First-principles data

## amorphous Ta57Ti28W15 oxide
r2SCAN+rVV10 results
remark: a learned potential made the glass
density: 6.386 g/cm³
Young's modulus: 82.4 GPa
mean coordination of the cations: 5.53
mean bond length: 1.928 Å
formation energy: -2.94 eV/atom

## (Al$_{2}$O$_{3}$)$_{0.61}$(La$_{2}$O$_{3}$)$_{0.27}$(Nb$_{2}$O$_{5}$)$_{0.12}$ glass
r2SCAN+rVV10 results
remark: a learned potential made the glass
density: 4.518 g/cm³
Young's modulus: 109 GPa
mean coordination of the cations: 5.43
mean bond length: 2.098 Å
formation energy: -3.34 eV/atom

## Co$_{41}$Fe$_{40}$Ta$_{5}$B$_{14}$ glass (at.%)
r²SCAN results
remark: a learned potential made the glass
density: 8.716 g/cm³
mean coordination: 12.3
mean bond length: 2.497 Å
formation energy: 0.0230 eV/atom

## Si$_{17}$Te$_{56}$Se$_{27}$ glass (at.%)
r2SCAN+rVV10 results
remark: a learned potential made the glass
density: 4.685 g/cm³
Young's modulus: 16.4 GPa
mean coordination: 2.42
mean bond length: 2.548 Å
formation energy: -0.0829 eV/atom